Simulation summary

optB86b-vdW gives a 5-layer stack of WSe2 in AbA BcB CaC BcB CaC stacking (sites lettered from the bottom, anions in capitals) (remark: not checked against measurements) a lattice constant set equal to that of the freestanding monolayer of 3.297 Å, an interlayer binding energy per interface of 24.83 meV Å⁻², a change in electrostatic potential from the bottom vacuum to the top vacuum of -101.7 mV and a P_2D (out of plane, positive upward) of -0.900 pC/m.
ωB97M-V//ωB97X-D3(BJ) gives the gas-phase dissociative electron attachment e⁻ + GeCpMe3 → GeMe3⁻ + Cp (remark: not checked against measurements) a thermodynamic threshold (T = 0 K) of 1.54 eV.
ωB97M-V//ωB97X-D3(BJ) gives the gas-phase dissociation Hf(tBu)(OMe)3⁺ → Hf(OMe)3⁺ + tBu (remark: not checked against measurements) a dissociation energy at 0 K of 1.88 eV.
rev-vdW-DF2 predicts that Sn-for-Te substitution in a freestanding 2H-phase MoTe2 monolayer (remark: a lower bound, as the guest's own compounds aren't counted; not checked against measurements) has an uncharged-defect formation energy (Mo-rich, μ_Sn from bulk α-Sn) of 1.72 eV and an uncharged-defect formation energy (Te-rich, μ_Sn from bulk α-Sn) of 1.98 eV.
LAK on r²SCAN geometries gives an O atom (bonded to 4 In; 2.64 Å from the defect) at an O vacancy holding one H (charge +1; as H on metal; the missing O was bonded to 3 In; nearest metals In at 1.9 Å, In at 2.3 Å, In at 2.4 Å, In at 3.4 Å and In at 4.0 Å) in a-In2O3 (remark: such values missed their lab check; a learned potential made the glass; the sign means little, as η is near 1) a ¹⁷O QCC (C_Q) of -3.45 MHz.
DFT (PBEsol) gives polar orthorhombic (Pca21) HfO2 with N on 3.12% of the anion sites and F on 3.12% of the anion sites (stress-free, Hf32O60N2F2 cell) (remark: not checked against measurements) a unit-cell dimension a of 5.229 Å, a cell parameter b of 5.025 Å and a lattice constant c of 5.058 Å.
RPBE + Boltzmann transport with electron-phonon scattering predicts that NaCl-type scandium monophosphide (remark: the same calculation in r2SCAN missed its lab check on Hall coefficients for a constant mean free path; may not be converged; the functionals disagree on the Hall coefficient's sign) has a 295 K ordinary Hall coeff. (low field, − for electrons, + for holes) of -0.391 ×10⁻¹⁰ m³/C and a lattice-scattering-limited Hall mobility at 295 K of 2.4 cm²/(V s).
scalar-relativistic MP2 gives a neutral Cs atom interacting with a neutral Os atom in vacuum (lowest electronic state found, head-on collision, by centre-of-mass energy) (remark: not checked against measurements; lacks spin-orbit coupling, which matters here) an internuclear separation at closest approach for E = 1 eV of 2.111 Å, an internuclear separation at closest approach for E = 3 eV of 1.946 Å, an internuclear separation at closest approach for E = 10 eV of 1.759 Å, an internuclear separation at closest approach for E = 30 eV of 1.543 Å and an internuclear separation at closest approach for E = 100 eV of 1.273 Å.
vdW-DF2 predicts that the SiF2/RuAl(110) adsorption system with a bare substrate (coverage 1.00 per nm², intact) (remark: the same calculation in r2SCAN+rVV10 missed its lab check) has an E_ads (negative for stable adsorption) of -2.11 eV.
r2SCAN meta-GGA predicts that an O atom (bonded to 3 In and 1 Zn; to 2 In and 1 Zn without the defect; 2.62 Å from the defect) at an O vacancy holding two H (charge 0; as two H on metals; the missing O was bonded to 1 In and 2 Zn; nearest metals Zn at 2.2 Å, In at 2.2 Å, Zn at 2.4 Å, In at 2.9 Å and Zn at 3.2 Å) in amorphous In-Ga-Zn oxide (In:Ga:Zn = 2:1:3) (remark: not checked against measurements; a learned potential made the glass; with the core hole its sign may differ) has an O 1s XPS binding energy shift (initial-state approximation) referenced to the mean of all O sites in the defect-free film of -0.07 eV and a defect-induced initial-state shift in the O 1s binding energy of the same atom of -0.25 eV.
one-shot HSE06 on r²SCAN+rVV10 orbitals and geometries predicts that a free-standing (001) film of 6 cation layers cut from antipolar orthorhombic (Pbca) ZrO2 (indexed on a 10.1 × 5.3 × 5.1 Å cell, at +1.5% biaxial strain, bare) (remark: not checked against measurements) has a γ_surf (mean of both faces, relative to the equally strained crystal) of 1.53 J m⁻², a formation energy from unstrained monoclinic (P21/c) bulk of 517.0 meV per cation and a total energy of the uncleaved crystal at matching strain relative to that of undeformed monoclinic bulk (space group P21/c) of 82.1 meV per cation.
r²SCAN on r²SCAN+rVV10 geometries predicts that the reaction P-O + HF → P-F + H-O of one molecule with one P-O bond in BPSG (Si28B6P4O75 model, Si:B:P = 14:3:2) (at one 1.56 Å bond picked as typical, with the attacked P bonded to 4 O, and the leaving O to 1 P and 1 Si at an angle of 134° to the bond) (remark: the same calculation in r2SCAN+rVV10 missed its lab check on reaction energies; the glass is a bond-switching model) has a ΔrE relative to the infinitely separated molecule and glass, negative if exoergic of 0.52 eV.
r²SCAN-D4//ωB97X-D3(BJ) predicts that the gas-phase dissociative ionization e⁻ + GeHMe3 → GeHMe2⁺ + CH3 + 2 e⁻ (remark: not checked against measurements) has a thermodynamic threshold (T = 0 K) of 9.98 eV.
transition-state theory on optB88-vdW//r²SCAN+rVV10 (no better than guessing on published processes) predicts that the initial uptake of PH3 with no inhibitor on H-terminated Si(100)-(2×1) (one H per dimer atom) vs. a-SiO2 (4.1 OH/nm²) (precursor at 10 Pa) (remark: r2SCAN+rVV10 missed its lab check on sticking probabilities; first steps on ideal surfaces, not a film's selectivity; one patch of a glass that a learned potential made; the limits are for a further step that takes 1 s or no time; the slab has a lower form; this approach missed its lab check on selectivity) has a lower-limit uptake-rate ratio of hydrogen-passivated silicon to SiO2 at 400 °C (log10 scale) of 4.1, a lower-limit uptake-rate ratio of hydrogen-passivated silicon to SiO2 at 500 °C (log10 scale) of 2.1, a lower-limit uptake-rate ratio of hydrogen-passivated silicon to SiO2 at 600 °C (log10 scale) of 0.5, a log10 uptake rate ratio (H-terminated Si/SiO2, 400 °C, upper bound) of 8.0, a log10 uptake rate ratio (H-terminated Si/SiO2, 500 °C, upper bound) of 7.5 and a log10 uptake rate ratio (H-terminated Si/SiO2, 600 °C, upper bound) of 6.7.
transition-state theory on r²SCAN+rVV10 predicts that (cyclopentadienyl)tris(dimethylamido)hafnium adsorbed on a full inhibitor layer of 2,2,6,6-tetramethyl-3,5-heptanedione (enol) (bound by Hthd → C11H19O2* + ½ H2; 1.3 per nm²), less one molecule per cell, on bare W(110) (1.48 nm² cell, gas at 10 Pa) (remark: not checked against measurements; with estimated vibrations) has a log10(θ) at adsorption-desorption equilibrium for the intact molecule, 250 °C, reactions ignored of 0.0.
DFT-LDA predicts that GaN (wurtzite), In content 8.33% of cation sites ((0001) film at +3% biaxial strain, one quasi-random Ga44In4N48 cell) (remark: not checked against measurements) has a unit-cell dimension a of 3.277 Å and a lattice constant c of 5.103 Å.
DFT (PBEsol) gives CuTe2 (Pa-3) (r2SCAN structure) a Fermi velocity averaged over the Fermi surface of 4.50 ×10⁵ m/s.
RPBE + dilute-defect thermodynamics with r²SCAN vibrations predicts that an Al monovacancy in Pt2Al3 (P-3m1, trigonal) (site of multiplicity 2 and symmetry 3m.) (remark: the same calculation in r2SCAN missed its lab check on diffusion in compounds) has a lg cd at thermal equilibrium, 400 °C, stoichiometric material, cd per lattice site of -14.0, a log10 ceq (per lattice site) at 400 °C, Al-rich by 0.2 at.% of -17.7 and a log10 ceq (per lattice site) at 400 °C, Pt-rich by 0.2 at.% of -9.1.
optB88-vdW//rev-vdW-DF2 predicts that the elementary step AlH3(N(CH3)3)* → AlH2(N(CH3)3)* + H* over the Al-terminated Al3Ti(110) slab (remark: this method puts whole depositions too far uphill) has a reaction energy with each species adsorbed separately of -0.12 eV.
ωB97M(2)//PBE0-D3(BJ) gives the gas-phase reaction Cu(OEt) → Cu(OH) + C2H4 (remark: not checked against measurements) a ΔH(298 K) of reaction of 51.7 kJ mol⁻¹.
r²SCAN ΔSCF on r²SCAN+rVV10 geometries predicts that an S atom (in F3S, which has no bond to the surface; bonded to 3 F) of reacted SF6 (split into F3S (with no bond to the surface) and 3 × F (on Cu)) on bare Cu(111) (coverage 1.14 per nm²) (remark: its lab check passed, but had no case like this; other products may be lower; a charge-transfer final state, so the main line may lie higher) has a S 2p3/2 binding energy (referenced to the Fermi level, calibrated to one measured line) of 168.76 eV.
optB88-vdW//r²SCAN+rVV10 gives tricarbonyl(trimethylenemethane)ruthenium adsorbed on a full inhibitor layer of benzenethiol (bound by PhSH → C6H5S* + ½ H2; 2.8 per nm²) on bare TiN(100) (1.78 nm² cell) (remark: not checked against measurements; its electronic state is in doubt) a molecular adsorption energy (negative if bound) of -0.66 eV.
PBE0-D3(BJ)//ωB97X-D3(BJ) gives the gas-phase dissociative electron attachment e⁻ + PCl → P + Cl⁻ (remark: not checked against measurements) a thermodynamic threshold (T = 0 K) of -0.05 eV.
PBEsol ΔSCF on r²SCAN+rVV10 geometries gives a C atom (bonded to 3 H and Si; one of 6 alike) of intact adsorbed SiMe3(NHSiMe3) on pristine monoclinic HfO2(-111) (coverage 0.76 per nm²) (remark: not checked against measurements; at best metastable, as a reacted form is lower) a core-level C 1s binding-energy shift (relative to C bonded to 3 H and Si in gaseous SiMe3(NHSiMe3)) of 0.22 eV.
HSE06 hybrid DFT gives interstitial hydrogen in an m-HfO2(001) stack contacted on both sides by Ti3AlC(001) electrodes (1.8 Å from the electrode's outer plane at interface 1, 7.5×10¹³ per cm²) (remark: one site in one model; run without spin; not checked against measurements) a formation energy with the electron reservoir at the electrode Fermi level and H2 molecules as the atomic reservoir of -0.59 eV.
PBE0-D3(BJ)//ωB97X-D3(BJ) predicts that the gas-phase dissociative electron attachment e⁻ + CF3CF2CH3 → CF3CF2CH2⁻ (much stretched) + H (parent molecule: 1,1,1,2,2-pentafluoropropane) (remark: not checked against measurements) has a thermodynamic threshold (T = 0 K) of 2.74 eV.
HSE06 hybrid DFT predicts that STHs (O-O peroxide defect, q = +2) in a-Ga-Zn-O (Ga/Zn = 2/1) (on atoms within a few Å of an O site at the top of the valence band, originally bonded to Zn at 1.81 Å, Zn at 1.84 Å, Zn at 1.91 Å, Fermi level at the conduction band minimum, against the perfect film) (remark: a learned potential made the glass; not checked against measurements, and a related check on crystals missed; one site in one model) has a formation energy at charge +2 of 4.48 eV.
r²SCAN-D4/SMD//B3LYP-D4 predicts that the aqueous cleavage of the Ge-H bond of GeH(GeH3)2-H (a cluster model of germanium) by OH⁻ (4 further explicit waters, etchant at 1 mol/L, an alternative to the lowest path found, direct path with no adduct) (remark: this method missed its lab check; ωB97M-V's barriers for Ge and SiGe are far above those from measured etch rates) has a Gibbs energy of activation at 25 °C taken as the largest increase from the reactants or any preceding minimum of 119.6 kJ mol⁻¹.
optB88-vdW//r²SCAN+rVV10 predicts that the reaction Ru(tmm)(CO)3 → Ru(tmm)(CO)2* + CO (Ru(tmm)(CO)3 = tricarbonyl(trimethylenemethane)ruthenium) at a full inhibitor layer of aniline (bound by aniline + OH* → C6H6N* + H2O; 2.7 per nm²), less one molecule per cell, on amorphous TiO2 surface bearing 4.1 OH groups per nm² (1.46 nm² cell) (remark: not checked against measurements; one patch of a glass that a learned potential made) has a reaction energy from the separated reactants to the adsorbed products of -0.18 eV and a reaction energy from the separated reactants to the separated products of 0.27 eV.
ωB97M-V//r²SCAN+rVV10 predicts that the etch step HBr(g) → Br (on 1 In) + H (on 1 As) (HBr splitting its H-Br bond, starting over In and As) on bare InAs(110) surface (1.57 nm² cell) (remark: not checked against measurements) has an Ea from the adsorbed state of 0.48 eV, a transition state energy with respect to the separated reactants of 0.07 eV, an activation energy of the reverse reaction of 1.54 eV and an overall barrier (largest rise from any state to a later one) of 0.48 eV.
HSE06 hybrid DFT predicts that O incorporated on the S sublattice in cubic cadmium monosulfide (F-43m, cubic) (with the pure elements as reservoirs) (remark: not checked against measurements) has a formation energy with the Fermi level at midgap of -0.05 eV, an equilibrium charge state for a mid-gap Fermi level of 0.00 e and an energy of formation for net charge 0 with the electron chemical potential at the VBM of -0.05 eV.
optB88-vdW//r²SCAN+rVV10 predicts that H2O adsorbed on a full inhibitor layer of acetylacetone (enol) (bound by Hacac + OH* → C5H7O2* + H2O; 3.1 per nm²) on amorphous Ta2O5 with 4.7 OH per nm² (1.27 nm² cell) (remark: r2SCAN+rVV10 missed its lab check on layers' densities and losses; one patch of a glass that a learned potential made; the slab has a lower form) has a molecular adsorption energy (negative if bound) of -0.55 eV.